Computed values

## Sr4Te3S (10-1) (P2/c, #13), Sr termination above Sr2Te3S
r2SCAN+rVV10 results
mean in-plane tensile surface stress: 0.7 N/m

## Pr2Co2I (0001) (P6_3/mmc, #194), half a plane of I termination above Pr
r2SCAN+rVV10 results
mean in-plane tensile surface stress: 0.2 N/m

## half-Heusler TiPtSn (100) (F-43m, #216), half a plane of Pt termination above TiSn
r2SCAN results
mean in-plane tensile surface stress: 1.7 N/m

## YIrSi (100) (Pnma, #62), half a plane of Y termination above Ir
r2SCAN results
mean in-plane tensile surface stress: 2.1 N/m

## Nb2BN (110) (Cmcm, #63), Nb termination above N, Nb and B
r2SCAN results
mean in-plane tensile surface stress: 1.1 N/m

## Y7Pd2Se2 (010) (Imm2, #44), half a plane of YSe2 termination above Y
r2SCAN results
mean in-plane tensile surface stress: 0.4 N/m

## Tb3Tl5 (111) (Cmcm, #63), Tb termination above Tb and 2 Tl
r2SCAN results
mean in-plane tensile surface stress: 1.2 N/m

## SrIr (110) (Cmcm, #63), Sr termination above Ir
r2SCAN results
mean in-plane tensile surface stress: 1.6 N/m

## GeSi15 (21-1) (P-1, #2), GeSi15 termination above GeSi15
r2SCAN results
mean in-plane tensile surface stress: 0.4 N/m

## Y5Mg24 (100) (I-43m, #217), 2 Mg termination above 2 Y
r2SCAN results
mean in-plane tensile surface stress: 0.4 N/m

## TaW (Fd-3m), (111) surface, ending in Ta over W
r2SCAN results
mean in-plane tensile surface stress: 2.7 N/m

## NbCoP (001) (Pnma, #62), Nb termination above P
r2SCAN results
mean in-plane tensile surface stress: 3.4 N/m